Calculated properties

Compound; Symmetry; Method; R2SCAN gap without the coupling [eV]
AtIn; Cmcm; r²SCAN; 0.90
Ag2PdO2; C2/m; r²SCAN; 0.75
FLi₄O₄V; Cc; r²SCAN; 4.45
CsO₁₉P₅Ti₃; Cm; r²SCAN; 3.34
Rb₂Se₃Ti; Cmcm; r²SCAN; 1.09
IrRbS₂; R3m; r²SCAN; 1.53
Na₃NbS₄; Fdd2; r²SCAN; 2.57
C₂₆H₃₆N₂O₂; P1̄; r²SCAN; 3.86
GeLa₂S₅; P2₁/c; r²SCAN; 2.40
C15H15Cl5Cu5N3S3; Cm; r²SCAN; 1.62
AuBi₅Sr₈; I4̄; r²SCAN; 0.84
Br₂ILiSr; P2₁/m; r²SCAN; 4.84